LuScFeNi6 in R-3m by r²SCAN -> V/N 13.3 Å3/atom